- amorphous SiO2 surface bearing 4.1 OH groups per nm², reaction O-[C4H12NSi]* + HfI4 → O-HfI3* + [C4H12NSi]I at a full inhibitor layer of bis(dimethylamino)dimethylsilane (bound by SiMe2(NMe2)2 + H* → SiC4H12N* + C2H7N; 2.1 per nm²), less one molecule per cell,, 1.45 nm² cell: r2SCAN+rVV10 (remark: one patch of a glass that a learned potential made; the reference layer relaxed to a lower form; the slab has a lower form) Bader partial charge on the reacting O atom in the transition-state structure -1.58 e, Bader partial charge on the reacting Si atom in the transition-state structure 2.84 e, Bader partial charge on the reacting Hf atom in the transition-state structure 2.22 e, Bader partial charge on the reacting I atom in the transition-state structure -0.53 e